DFT results

With RPBE, we obtain for the Σ3 (111)[1-10] symmetric tilt CSL boundary in CsCl-type IrAl with Ir substituted by Ru (one solute per 0.62 nm² of boundary area) (remark: not checked against measurements; the fracture surfaces are metastable) a change in Griffith work of interfacial separation per solute atom (Rice-Wang, negative if embrittling), solute at the energetically preferred site on either fracture surface of 0.13 eV.
Calculations on a C atom (in CH3Ga; bonded to 3 H and Ga) of reacted GaMe3 (split into CH3Ga (on Mo) and 2 × CH3 (on Mo)) on bare Mo(110) surface (adsorbed at a surface density of 0.89 × 10¹⁴ per cm²) with r2SCAN on r2SCAN+rVV10 geometries (remark: other products may be lower) yield a net Bader charge of the carbon atom in the ground state of -0.41 e, a Bader charge on C in the core-hole state, including the charge of the hole of -1.20 e and an adsorbate Bader electron gain in the core-hole state (overstates charge transfer) of 0.84.
With rev-vdW-DF2//r2SCAN+rVV10, we obtain for CO on α-cristobalite SiO2 (101) with 4.9 CH3 groups bonded to Si per square nanometre (adsorbed without dissociation, 0.61/nm²) (remark: not checked against measurements; at best metastable, as a reacted form is lower in r2SCAN+rVV10) a binding energy to the surface (negative if bound) of -0.11 eV.
With HSE06, we obtain for an O vacancy with added F near the interface of amorphous SiO2 on amorphous InGaZnO4 (model 2) (0.5 Å into the amorphous InGaZnO4 from interface 1) (remark: one site in one model; shallow levels aren't counted) an equilibrium charge state over the entire bandgap of amorphous InGaZnO4 of 1 e.